First-principles data

gaseous Ru(PF3)2, name: bis(trifluorophosphine)ruthenium / binary-encounter-Bethe (BEB) theory on Hartree-Fock orbitals with an ωB97M-V threshold (remark: not checked against measurements; Hartree-Fock's electronic state may differ from DFT's; a ground state's spin is unsure) / total ionization cross section at an incident electron energy of 8 eV: 0.0256 Å² / total ionization cross section at an incident electron energy of 10 eV: 0.212 Å² / total ionization cross section at an incident electron energy of 12 eV: 0.713 Å² / total ionization cross section at an incident electron energy of 15 eV: 1.74 Å² / total ionization cross section at an incident electron energy of 20 eV: 3.64 Å² / total ionization cross section at an incident electron energy of 30 eV: 8.10 Å²
one Pd atom on free-standing graphene with a six-atom hole (one ring) whose 6 rim atoms are replaced by O / HSE06+rVV10 on r2SCAN+rVV10 geometries (remark: not checked against measurements) / penetration barrier through the sheet from the landing site: 1.05 eV